DFT results

At the rev-vdW-DF2//r2SCAN+rVV10 level, the reaction Hf* + 4 F* + SiI4(g) → Hf vacancy + HfF3I(g) + SiFI3(g) at a top Hf atom (originally bonded to 5 F and 1 O) on a-HfO2 with 6.7 F/nm² (1.19 nm² surface cell) (remark: r2SCAN+rVV10 missed its lab check on which materials etch; one patch of a glass that a learned potential made; the surface is metastable, as it has a lower form) shows an energy change of the overall reaction per etched atom of 3.27 eV.

At the HSE06-D3(BJ)//r2SCAN+rVV10 level, the reaction Li* + F* + C2H6(g) → Li vacancy + Li(C2H5)(g) + HF(g) at a top Li atom (originally bonded to 5 F) on (100) surface of LiF (1.18 nm² surface cell) (remark: r2SCAN+rVV10 missed its lab check on which materials etch) shows an energy change of the overall reaction per etched atom of 6.98 eV.

According to ωB97M-V//r2SCAN+rVV10, the etch reaction LaCl3(s) + Hhfac(g) → LaCl2(hfac)(g) + HCl(g) of bulk LaCl3 in P63/m (remark: only r2SCAN+rVV10 has a lab check's verdict) has an energy change of the overall reaction per etched atom of 3.13 eV.

According to r2SCAN+rVV10, the etch reaction HfF4(s) + iPrOH(g) → HfF3(OiPr)(g) + HF(g) of bulk HfF4 in C2/c has an energy change of the overall reaction per etched atom of 3.07 eV.

At the RPBE//r2SCAN+rVV10 level, the reaction La* + 3 F* + 3 H2(g) → La vacancy + LaH3(g) + 3 HF(g) at a top La atom (originally bonded to 9 F) on (0001) surface of LaF3 (1.33 nm² surface cell) (remark: r2SCAN+rVV10 missed its lab check on which materials etch) shows an energy change of the overall reaction per etched atom of 10.41 eV.

According to ωB97M-V//r2SCAN+rVV10, the etch reaction ZrF4(s) + 2 HCl(g) → ZrF2Cl2(g) + 2 HF(g) of bulk ZrF4 crystal in C2/c (remark: only r2SCAN+rVV10 has a lab check's verdict) has an energy change of the overall reaction per etched atom of 3.06 eV.

According to rev-vdW-DF2//r2SCAN+rVV10, the reaction Al* + 3 F* + HCl(g) → AlF2Cl(g) + HF(g) at the added Al atom (originally bonded to 5 F) on α-AlF3(01-12) with one added AlF3 unit (1.92 nm² cell) (remark: r2SCAN+rVV10 missed its lab check on which materials etch) has an energy change of the overall reaction per etched atom of 3.09 eV.

According to RPBE//r2SCAN+rVV10, the reaction Ni* + 2 HCOOH(g) → Ni vacancy holding 2 H + Ni(HCOO)2(g) at a top Ni atom (originally bonded to 5 O) on NiO(100) at zero adsorbate coverage (1.38 nm² surface cell) (remark: r2SCAN+rVV10 missed its lab check on which materials etch; another spin state is close in energy) has an energy change of the overall reaction per etched atom of 0.74 eV.

At the RPBE//r2SCAN+rVV10 level, the etch reaction YF3(s) + CH4(g) → YF2(CH3)(g) + HF(g) of bulk YF3 in Pnma (remark: only r2SCAN+rVV10 has a lab check's verdict) shows an energy change of the overall reaction per etched atom of 5.27 eV.

According to ωB97M-V//r2SCAN+rVV10, the reaction Co* + 2 Cl* + H2(g) → Co vacancy + CoHCl(g) + HCl(g) at a top Co atom (originally bonded to 5 Cl) on (10-14) surface of CoCl2 (1.49 nm² surface cell) (remark: r2SCAN+rVV10 missed its lab check on which materials etch; a structure isn't fully relaxed) has an energy change of the overall reaction per etched atom of 4.68 eV.

According to ωB97M-V//r2SCAN+rVV10, the reaction Zr* + 4 F* + 2 HCl(g) → Zr vacancy + ZrF2Cl2(g) + 2 HF(g) at a top Zr atom (originally bonded to 6 F) on β-ZrF4 (-111) surface (1.80 nm² surface cell) (remark: r2SCAN+rVV10 missed its lab check on which materials etch) has an energy change of the overall reaction per etched atom of 3.18 eV.

At the HSE06-D3(BJ)//r2SCAN+rVV10 level, the reaction Al* + 3 F* + 3 Ga(NMe2)3(g) → Al vacancy + Al(NMe2)3(g) + 3 GaF(NMe2)2(g) at a top Al atom (originally bonded to 3 F and 3 O) on fluorinated alpha-Al2O3(0001), 10.2 F/nm² (after surface restructuring, in a cell of 1.37 nm²) (remark: r2SCAN+rVV10 missed its lab check on which materials etch; the starting site has a lower form; the surface has many rebuilt forms, and lower ones may exist) shows an energy change of the overall reaction per etched atom of 5.47 eV.

According to r2SCAN+rVV10, the reaction Hf* + 4 F* + 4 HCl(g) → Hf vacancy + HfCl4(g) + 4 HF(g) at a top Hf atom (originally bonded to already come out onto the surface, 6.3 Å from its site, and has 6 F) on F-terminated m-HfO2(-111) (18.3 F nm⁻²) (after surface restructuring, in a cell of 1.31 nm²) (remark: this method missed its lab check on which materials etch; the surface has many rebuilt forms, and lower ones may exist; the surface is metastable, as it has a lower form) has an energy change of the overall reaction per etched atom of 3.61 eV.

According to HSE06-D3(BJ)//r2SCAN+rVV10, the reaction Ga* + 3 F* + 2 H2O(g) → Ga vacancy + GaF(OH)2(g) + 2 HF(g) at a top Ga atom (originally bonded to 3 F and 2 O) on fluorinated β-Ga2O3(010), with 11.6 F per nm² (1.37 nm² cell) (remark: r2SCAN+rVV10 missed its lab check on which materials etch; the surface is metastable, as it has a lower form) has an energy change of the overall reaction per etched atom of 4.70 eV.

According to ωB97M-V//r2SCAN+rVV10, the reaction Mn* + 2 Cl* + 2 NH3(g) → Mn vacancy + MnCl2(NH3)2(g) at a top Mn atom (originally bonded to 5 Cl) on (10-14) surface of MnCl2 (1.58 nm² surface cell) (remark: not checked against measurements) has an energy change of the overall reaction per etched atom of 1.03 eV.

At the RPBE//r2SCAN+rVV10 level, the reaction Mg* + 2 F* + pyridine(g) → Mg vacancy + MgF2(py)(g) (py = pyridine) at a top Mg atom (originally bonded to 5 F) on MgF2(110) (1.58 nm² cell) (remark: not checked against measurements) shows an energy change of the overall reaction per etched atom of 3.21 eV.

At the ωB97M-V//r2SCAN+rVV10 level, the reaction Al* + 3 F* + Si(CH3)3(OCH3)(g) → Al vacancy + AlF2(OCH3)(g) + SiF(CH3)3(g) at a top Al atom (originally bonded to 4 F and 2 O) on amorphous form of AlOF (after surface restructuring, in a cell of 1.39 nm²) (remark: r2SCAN+rVV10 missed its lab check on which materials etch; one site of one small amorphous model) shows an energy change of the overall reaction per etched atom of 5.34 eV.

At the r2SCAN+rVV10 level, the etch reaction Cu(s) + 2 HCl(g) + PMe3(g) → CuCl2(PMe3)(g) + H2(g) of solid Cu in Fm-3m shows an energy change of the overall reaction per etched atom of -0.46 eV.

According to HSE06-D3(BJ)//r2SCAN+rVV10, the etch reaction PbF2(s) + 2 Hhfac(g) → Pb(hfac)2(g) + 2 HF(g) of bulk PbF2 in Fm-3m (remark: only r2SCAN+rVV10 has a lab check's verdict) has an energy change of the overall reaction per etched atom of 1.71 eV.

According to ωB97M-V//r2SCAN+rVV10, the etch reaction NiCl2(s) + CH3SH(g) → NiCl(SCH3)(g) + HCl(g) of bulk NiCl2 crystal in R-3m (remark: only r2SCAN+rVV10 has a lab check's verdict) has an energy change of the overall reaction per etched atom of 3.11 eV.

At the rev-vdW-DF2//r2SCAN+rVV10 level, the etch reaction PdCl2(s) + 2 NH3(g) → PdCl2(NH3)2(g) of bulk PdCl2 crystal in Pnnm (remark: only r2SCAN+rVV10 has a lab check's verdict) shows an energy change of the overall reaction per etched atom of -0.85 eV.

At the rev-vdW-DF2//r2SCAN+rVV10 level, the reaction Zn* + 2 Cl* + NMe3(g) → Zn vacancy + ZnCl2(NMe3)(g) at a top Zn atom (originally bonded to 4 Cl) on δ-ZnCl2(100) (1.82 nm² cell) (remark: not checked against measurements) shows an energy change of the overall reaction per etched atom of 1.25 eV.

According to HSE06-D3(BJ)//r2SCAN+rVV10, the etch reaction ZnF2(s) + 2 C2H6(g) → Zn(C2H5)2(g) + 2 HF(g) of bulk ZnF2 in P42/mnm (remark: only r2SCAN+rVV10 has a lab check's verdict) has an energy change of the overall reaction per etched atom of 4.45 eV.

According to HSE06-D3(BJ)//r2SCAN+rVV10, the reaction Cu* + 2 Cl* + 2 pyridine(g) → Cu vacancy + CuCl2(py)2(g) (py = pyridine) at a top Cu atom (originally bonded to 4 Cl) on (001) surface of CuCl2 (1.67 nm² surface cell) (remark: not checked against measurements; a lower magnetic state may exist; its electronic state is in doubt) has an energy change of the overall reaction per etched atom of 1.37 eV.